Simulation summary

Q: What does RPBE ΔSCF on r2SCAN+rVV10 geometries give for a surface Ru atom (bonded to 6 Al and 4 Ru, and to Zn of the adsorbate; level with the adsorbate-free surface's top heavy atom; one of 2 alike) beside reacted ZnMe2 (split into CH3Zn (on Ru) and CH3 (on Al and Ru)) on bare RuAl(110) (coverage 1.00 per nm²) (remark: its lab check passed, but had no case like this; other products may be lower)?
A: The core-level Ru 3d5/2 binding-energy shift (relative to the substrate's own line) is -0.10 eV.